Simulation summary

CaInGa (space group P63mc) by DFT-r2SCAN -> reflectivity at 450 nm 64 %, reflectivity at 550 nm 70 %, reflectivity at 633 nm 68 %, reflectivity at 650 nm 66 %
tetragonal Hf2Zn (space group I4/mmm, No. 139) by DFT-r2SCAN -> reflectivity at 450 nm 56 %, reflectivity at 550 nm 53 %, reflectivity at 633 nm 50 %, reflectivity at 650 nm 50 %
SrMg3Ag (space group P21/m) by DFT-r2SCAN -> reflectivity at 450 nm 72 %, reflectivity at 550 nm 72 %, reflectivity at 633 nm 74 %, reflectivity at 650 nm 74 %
monoclinic Ba2CaSn2 (space group C2/m, No. 12) by DFT-r2SCAN -> reflectivity at 450 nm 47 %, reflectivity at 550 nm 48 %, reflectivity at 633 nm 46 %, reflectivity at 650 nm 45 %
monoclinic Y3Ir2Si4 (space group C2/m, No. 12) by DFT-r2SCAN -> reflectivity at 450 nm 42 %, reflectivity at 550 nm 44 %, reflectivity at 633 nm 47 %, reflectivity at 650 nm 47 %
tetragonal LaScAu2 (space group P4/mmm, No. 123) by DFT-r2SCAN -> reflectivity at 450 nm 43 %, reflectivity at 550 nm 56 %, reflectivity at 633 nm 54 %, reflectivity at 650 nm 54 %
hexagonal TiCo6Si6 (space group P6/mmm, No. 191) by DFT-r2SCAN -> reflectivity at 450 nm 41 %, reflectivity at 550 nm 41 %, reflectivity at 633 nm 42 %, reflectivity at 650 nm 42 %
monoclinic Sr3Ag2Sn4 (space group C2/m, No. 12) by DFT-r2SCAN -> reflectivity at 450 nm 45 %, reflectivity at 550 nm 48 %, reflectivity at 633 nm 41 %, reflectivity at 650 nm 41 %
orthorhombic Mg4PdIn2 (space group Cmmm, No. 65) by DFT-r2SCAN -> reflectivity at 450 nm 65 %, reflectivity at 550 nm 65 %, reflectivity at 633 nm 65 %, reflectivity at 650 nm 65 %
tetragonal TiCr2Mn3 (space group P4/mmm, No. 123) by DFT-r2SCAN -> reflectivity at 450 nm 41 %, reflectivity at 550 nm 40 %, reflectivity at 633 nm 42 %, reflectivity at 650 nm 42 %
orthorhombic Sc2ZrCo (space group Pnma, No. 62) by DFT-r2SCAN -> reflectivity at 450 nm 53 %, reflectivity at 550 nm 54 %, reflectivity at 633 nm 56 %, reflectivity at 650 nm 56 %
monoclinic Th6PSe3S2 (space group C2/m, No. 12) by r2SCAN+rVV10 -> reflectivity at 450 nm 25 %, reflectivity at 550 nm 63 %, reflectivity at 633 nm 73 %, reflectivity at 650 nm 75 %
tetragonal Ca2Rh3GaSi4 (space group P-4m2, No. 115) by DFT-r2SCAN -> reflectivity at 450 nm 41 %, reflectivity at 550 nm 49 %, reflectivity at 633 nm 65 %, reflectivity at 650 nm 66 %
Y2PtSi3 (space group P6/mmm) by DFT-r2SCAN -> reflectivity at 450 nm 46 %, reflectivity at 550 nm 50 %, reflectivity at 633 nm 52 %, reflectivity at 650 nm 52 %
Au6GaSi (space group P-1) by DFT-r2SCAN -> reflectivity at 450 nm 71 %, reflectivity at 550 nm 76 %, reflectivity at 633 nm 76 %, reflectivity at 650 nm 76 %
trigonal LaZn2As2 (space group P-3m1, No. 164) by DFT-r2SCAN -> reflectivity at 450 nm 44 %, reflectivity at 550 nm 41 %, reflectivity at 633 nm 39 %, reflectivity at 650 nm 36 %
hexagonal Y3Mg3Rh2Cu (space group P-62m, No. 189) by DFT-r2SCAN -> reflectivity at 450 nm 59 %, reflectivity at 550 nm 60 %, reflectivity at 633 nm 59 %, reflectivity at 650 nm 58 %
trigonal ZrPoS (space group P3m1, No. 156) by r2SCAN+rVV10 -> reflectivity at 450 nm 33 %, reflectivity at 550 nm 31 %, reflectivity at 633 nm 38 %, reflectivity at 650 nm 40 %
Ir3Se8 (space group R-3) by DFT-r2SCAN -> reflectivity at 450 nm 45 %, reflectivity at 550 nm 46 %, reflectivity at 633 nm 43 %, reflectivity at 650 nm 42 %
tetragonal TiTa2Si2 (space group P4/mbm, No. 127) by DFT-r2SCAN -> reflectivity at 450 nm 44 %, reflectivity at 550 nm 53 %, reflectivity at 633 nm 58 %, reflectivity at 650 nm 58 %
NiRuAl2 (space group P4/mmm) by DFT-r2SCAN -> reflectivity at 450 nm 40 %, reflectivity at 550 nm 43 %, reflectivity at 633 nm 52 %, reflectivity at 650 nm 53 %
YbRu2Si2 (space group I4/mmm) by DFT-r2SCAN -> reflectivity at 450 nm 41 %, reflectivity at 550 nm 48 %, reflectivity at 633 nm 47 %, reflectivity at 650 nm 48 %
Mg3Ir5B2 (space group P4/mbm) by DFT-r2SCAN -> reflectivity at 450 nm 45 %, reflectivity at 550 nm 40 %, reflectivity at 633 nm 52 %, reflectivity at 650 nm 53 %
trigonal Sr2MgZn6 (space group P-3m1, No. 164) by DFT-r2SCAN -> reflectivity at 450 nm 68 %, reflectivity at 550 nm 74 %, reflectivity at 633 nm 78 %, reflectivity at 650 nm 78 %